DFT results

We ran r2SCAN+rVV10 on a surface O atom (bonded to Zr, and to Hf of the adsorbate; 0.6 Å above the adsorbate-free surface's top heavy atom) beside the adsorbed product of the step O-H* + O-Hf(NMe2)3* → (O)2Hf(NMe2)2* + HNMe2 (earlier: Hf(NMe2)4 binds at O-H and loses NMe2 as HNMe2) on hydroxylated m-ZrO₂(1̄11) at a bridging OH coverage of 4.5 nm⁻² (coverage 0.75 per nm²) (remark: the product may have lower forms) and found that its interatomic distance between bonded O and Zr atoms is 2.02 angstrom and its substrate–adsorbate bond distance d(O–Hf) is 1.93 angstrom.